We ran optB88-vdW on CuPF6 (space group Fm-3m) and found that its energy of formation is -2.1 eV/atom.
When Ni₂TaSi₃ (space group P4̄m2) is calculated with r2SCAN+rVV10, the calculated band gap is 0.0 eV.
When BeZn2Te3 (space group Cmc21) is calculated with PET-OMat-S+D3(BJ) (machine-learned potential), the volume is 26 Å³/atom.
When KBrF₂ (space group P6₃/mmc) (in the RbBrF₂ lattice) is calculated with DFT-HSE06 (remark: without LO-TO splitting), the top optical phonon is 500 cm-1.
When Mo₅Lu (space group P4/mmm) is calculated with DFT-HSE06, the density of states within about 0.2 eV of the Fermi level is 0.622 states/eV per atom.
When MoW₂Nb₂C₅ (space group P3m1) is calculated with DFT-PBEsol, the phonon-limited resistivity at 300 K is 33 μΩ cm.
We ran PET-OMat-S (machine-learned potential) on Zn₅LaP (space group P4/mmm) and found that its volume is 20 Å³/atom.
We ran DFT-PBEsol on ordered In₀.₇₅Ga₀.₂₅As₀.₇₅Sb₀.₂₅ (space group Pm) (+1.5% uniaxial deformation along [001]) and found that its volume is 29 Å³/atom.
When α-GeTe (space group R3m) (-0.5% biaxial strain in the (0001) plane) is calculated with DFT-PBEsol, the energy relative to the unstrained cell is 0.418 meV/atom and the mean in-plane stress, positive in tension is -0.514 GPa.
We ran HSE06+D3(BJ) on VClBr₃ (space group Pmn2₁) (under 3 GPa) and found that its volume is 26 Å³/atom.
We ran DFT-PBEsol on PdAl (space group P213) (+2% biaxial strain in the (001) plane) (remark: without LO-TO splitting) and found that its top optical phonon is 338 cm-1.
When Ba2ZrSnO6 (space group Fm-3m) (at 4.5 GPa) is calculated with DFT-PBEsol, the static permittivity is 26.